DFT results

Q: What does r2SCAN give for CaMg₉Au₃ [C2/m, No. 12]?
A: The elastic stiffness constant C46 is 1.7 GPa.

Q: What does r2SCAN give for PdPtAl [Pnma, No. 62]?
A: The elastic stiffness constant C11 is 317 GPa, the elastic stiffness constant C12 is 157 GPa, the elastic stiffness constant C13 is 134 GPa, the elastic stiffness constant C22 is 284 GPa, the elastic stiffness constant C23 is 171 GPa and the elastic stiffness constant C33 is 286 GPa.

Task: estimate the r2SCAN result for BaSn2O3 [C2/c].
Answer: elastic stiffness constant C46 -1.6 GPa

Task: estimate the r2SCAN+rVV10 result for Co₂PdTa₄S₁₂ [C2/m, No. 12].
Answer: elastic stiffness constant C44 24.7 GPa, elastic stiffness constant C55 4.6 GPa, elastic stiffness constant C66 17.3 GPa, elastic stiffness constant C15 3.4 GPa, elastic stiffness constant C25 0.3 GPa and elastic stiffness constant C35 -12.2 GPa